{"compound": "STF-type SiO2 (330 K, 1.5 bar)", "system": "10% SF6 in N2, emptied to 0.02 bar", "method": "PBE-D4", "proportion of the adsorbed gas released [%]": 1.80}
{"compound": "cubic BAs (110)", "method": "HSE06, with the vacuum from r2SCAN+rVV10", "HSE06 ionization potential [eV]": 5.40, "electron affinity χ of the lowest-energy surface calculated with HSE06 [eV]": 3.60}